{"formula": "Mg2ZnO3", "sg": "P4/nmm", "case": "+3% uniaxial strain along [100]", "xc": "r2SCAN", "lattice constant c [Å]": 12.54, "density [g/cm³]": 4.675, "mean distance to the nearest neighbour [Å]": 2.081, "shortest distance from Mg to its first shell of neighbours [Å]": 2.069, "longest distance from Mg to its first shell of neighbours [Å]": 2.142, "mean transverse strain [%]": -0.641}
{"formula": "Ca2AuCuP2", "sg": "P-6m2", "case": "-1% biaxial strain in the (10-10) plane", "xc": "r2SCAN", "lattice constant c [Å]": 7.841, "density [g/cm³]": 5.736, "mean distance to the nearest neighbour [Å]": 2.610, "shortest distance from P to its first shell of neighbours [Å]": 2.383, "longest distance from P to its first shell of neighbours [Å]": 2.411, "strain normal to the (10-10) plane [%]": 0.655}
{"formula": "Cs2F6RbSb", "sg": "R3, #146", "xc": "r2SCAN", "remark": "doubtful: two programs disagree under PBEsol", "lattice constant c [Å]": 15.84}
{"formula": "Cu2GaInTe4", "sg": "I-4, #82", "case": "ε_biax = +2.25% in the (110) plane", "xc": "r2SCAN", "lattice constant c [Å]": 12.54, "density [g/cm³]": 5.748, "mean distance to the nearest neighbour [Å]": 2.637, "shortest distance from Cu to its first shell of neighbours [Å]": 2.597, "longest distance from Cu to its first shell of neighbours [Å]": 2.633, "strain normal to the (110) plane [%]": -1.464}